[HSE06] 4H-SiC, sulfur dopant on a silicon site, 4H polytype, charge -1, spin 1/2, on the quasi-cubic site of Si, about Cs symmetry, nucleus: C with 4 Si at 1.88 to 1.92 Å, 3.14 Å from the atom with the most spin: ¹³C hyperfine A-tensor eigenvalue closest to zero = 41.3 MHz, intermediate-magnitude principal value of the ¹³C hyperfine tensor = 41.3 MHz, ¹³C hyperfine tensor eigenvalue with the largest absolute value = 43.9 MHz, core contribution to A_iso(¹³C) = 0.39 MHz